First-principles data

acetylacetone (enol) adsorbed on Si0.5Ge0.5(100)-(2×1), with one H on each dimer atom (coverage 0.82 per nm², intact) was studied in r2SCAN+rVV10 (remark: one random arrangement of the alloy; at best metastable, as a reacted form is lower in r2SCAN+rVV10), where its shortest nonbonded distance from adsorbate O to surface Ge equals 3.27 Å and its largest change in O-H bond length on adsorption equals -0.018 Å.